Computed values

Calculations on Hf_{Zr} (6-fold site) in AlZr3N2 (P6_3/mmc, No. 194) (1 in 24) with r2SCAN meta-GGA yield a cell length a of 3.225 Å, a unit-cell edge length c of 19.81 Å, an average distance from the dopant site to its 6 nearest neighbors of 2.245 Å and a ΔV_atom/V_atom of -0.157 %.
Calculations on WRh3Al2 (P4/mmm) with r2SCAN meta-GGA yield a cell length a of 2.865 Å, a unit-cell edge length c of 9.967 Å, a crystallographic density Dx of 11.09 g/cc, an average nearest-neighbour interatomic distance of 2.589 Å and a minimum distance between any two atoms of 2.554 Å.
With DFT (PBEsol), we obtain for Pt_{Fe} (next to 8 Fe) in D03 Fe3Ge (8.33% Pt) a cell length a of 5.698 Å, an average distance from the dopant site to its 8 nearest neighbors of 2.513 Å and a ΔV_atom/V_atom of 3.553 %.
With DFT (PBEsol), we obtain for Sc_{In} (4-fold site) in InTe (I4/mcm, No. 140) (1 in 16) a cell length a of 8.312 Å, a unit-cell edge length c of 7.058 Å, an average distance from the dopant site to its 4 nearest neighbors of 2.797 Å and a ΔV_atom/V_atom of -0.118 %.
Calculations on In_{Pb} (site 2 of 2) in Pb6S5 (C2/m, No. 12) (1 in 18) with r2SCAN meta-GGA (remark: doubtful: the cells may differ in a second way, such as a distortion that only some of them made, so their differences needn't come from the stated change) yield a cell length a of 7.201 Å, a unit-cell edge length b of 12.50 Å, a unit-cell edge length c of 7.294 Å, an average distance from the dopant site to its 5 nearest neighbors of 3.018 Å and a ΔV_atom/V_atom of 0.625 %.
With r2SCAN meta-GGA, we obtain for Ag_{Zn} in ZnHgSe2 (I-42d, No. 122) (1 in 8) a cell length a of 5.928 Å, a unit-cell edge length c of 11.87 Å, an average distance from the dopant site to its 4 nearest neighbors of 2.586 Å and a ΔV_atom/V_atom of 0.837 %.
Calculations on In2Ni2Ca (I4/mmm, No. 139) with r2SCAN meta-GGA yield a cell length a of 4.344 Å, a unit-cell edge length c of 10.41 Å, a crystallographic density Dx of 6.541 g/cc, an average nearest-neighbour interatomic distance of 2.607 Å and a minimum distance between any two atoms of 2.254 Å.
With r2SCAN meta-GGA, we obtain for GaIn5P2Sb4 (Pmm2, No. 25) a cell length a of 4.420 Å, a unit-cell edge length b of 4.437 Å and a unit-cell edge length c of 18.84 Å.
Calculations on Zn_{Al} in Al2Cu3Ti (P6_3/mmc, No. 194) (1 in 12) with r2SCAN meta-GGA yield a cell length a of 4.100 Å, a unit-cell edge length c of 11.10 Å, an average distance from the dopant site to its 7 nearest neighbors of 2.514 Å and a ΔV_atom/V_atom of -0.116 %.
With HSE06 hybrid DFT, we obtain for Se_{O} in α-quartz GeO2 (16.7% Se) a cell length a of 5.317 Å, a unit-cell edge length c of 5.983 Å, an average distance from the dopant site to its 2 nearest neighbors of 2.309 Å and a ΔV_atom/V_atom of 20.57 %.
Calculations on InAl7P4As4 (Pm) with r2SCAN meta-GGA yield a cell length a of 6.878 Å, a unit-cell edge length b of 3.972 Å and a unit-cell edge length c of 13.06 Å.
Calculations on PtMgAs (F-43m, No. 216) with r2SCAN meta-GGA yield a cell length a of 6.060 Å, a crystallographic density Dx of 8.785 g/cc, an average nearest-neighbour interatomic distance of 2.624 Å and a minimum distance between any two atoms of 2.624 Å.
Calculations on MoNbTa4 (P4/mmm, No. 123) with r2SCAN meta-GGA yield a cell length a of 3.270 Å, a unit-cell edge length c of 9.884 Å, a crystallographic density Dx of 14.34 g/cc, an average nearest-neighbour interatomic distance of 2.810 Å and a mean separation ⟨d⟩ between molybdenum and its 8 closest neighbors of 2.789 Å.
With DFT (PBEsol), we obtain for Si_{Nb} in NbO (Pm-3m, No. 221) (1 in 12) a cell length a of 4.187 Å, an average distance from the dopant site to its 4 nearest neighbors of 2.134 Å and a ΔV_atom/V_atom of -0.318 %.
With r2SCAN meta-GGA, we obtain for Br substituting for Se (next to 1 Ag, 2 Al and 1 Sn) in AgAlSnSe4 (Imma) (1 in 16) a cell length a of 7.736 Å, a unit-cell edge length b of 7.939 Å, a unit-cell edge length c of 11.17 Å, an average distance from the dopant site to its 4 nearest neighbors of 2.889 Å and a ΔV_atom/V_atom of 1.596 %.
Calculations on B_{C} (site 1 of 3) in Y4C5 (Pbam, No. 55) (1 in 20) with r2SCAN meta-GGA yield a cell length a of 6.618 Å, a unit-cell edge length b of 11.92 Å, a unit-cell edge length c of 3.707 Å, an average distance from the dopant site to its 6 nearest neighbors of 2.554 Å and a ΔV_atom/V_atom of 0.890 %.